r2SCAN run on Sr₂BiTaO₆ (space group #38) finished: calculated energy gap = 1.52 eV